Simulation summary

With TASK, we obtain for a 2D slab of Bi2SSe2 (space group R3m, No. 160) (3-layer) (remark: doubtful) an electron affinity of 5.46 eV.

Calculations on a slab model of the (001) surface of Nb2Ta (approximately 10 Å thick) with SCAN+rVV10 yield a density of states within about 0.2 eV of the Fermi level of 0.931 states/eV per atom.

Calculations on the Mo5W4Nb (101) surface (space group P4/mmm, No. 123) (9.3-Å-thick slab) with DFT-LDA yield a density of states within about 0.2 eV of the Fermi level of 0.838 states/eV per atom.

With PET-OMat-S (machine-learned potential), we obtain for the (010) surface of Ba2SrAl2As4 (space group C2/m) (4.2 Å film) a surface energy of 0.42 J/m2.

With r2SCAN meta-GGA, we obtain for the point defect Bi_Te (next to 4 Hg) in Zn2Hg4Se3Te3 (space group Pm, No. 6) (1-in-6 replacement) (remark: doubtful: the moment doesn't fit the electron count, so bands are partly filled on this k-mesh) a net spin moment of the cell of 0.630 μB and a largest spin moment on one atom of 0.151 μB.

Calculations on WMo2La3N6 (space group C2/m, No. 12) with LAK (remark: doubtful: it includes the strain energy of another functional's geometry) yield an energy of mixing from LaMoN2 and LaWN2 in the P4/mmm structure of -8.002 meV/atom.

Calculations on the point defect Pb_Y (site 2 of 3) in InSc2Y3N6 (space group Cm, No. 8) (1-in-6 replacement) with DFT (PBEsol) yield a substitution energy of 5.94 eV.

When undoped Cd0.2Hg0.8Te (alloy, F-43m) is measured, the band gap is 0.16 eV (298 K, optical absorption). Calculations on the neutral point defect Te_i in ordered Cd0.2Hg0.8Te (space group I-4, No. 82) (30-atom host supercell) with HSE06 hybrid DFT yield a computed widest gap near the Fermi level of 0.601 eV and a computed gap between filled and empty levels of 0.601 eV.

With PET-OMat-S (machine-learned potential), we obtain for V2MoWO10 (space group P-4) a transverse speed of sound in a polycrystal of 2.203 km/s and an elastic Debye temperature of 296.7 K.

Calculations on the neutral point defect V_P (site 1 of 3) in ordered AlP0.5As0.5 (space group C2, No. 5) (36-atom cell, chemical potentials of the pure elements) with r2SCAN meta-GGA yield a formation energy of 4.67 eV.

Calculations on InSbS (space group C2/m, No. 12) with HSE06+D3(BJ) yield a computed widest gap near the Fermi level of 1.449 eV and a computed gap between filled and empty levels of 1.449 eV.

With AK13, we obtain for the point defect N_O (site 3 of 4) in ZnMg5O6 (space group Pmmm, No. 47) (1-in-24 replacement) a net spin moment of the cell of 0.996 μB and a largest spin moment on one atom of 0.395 μB.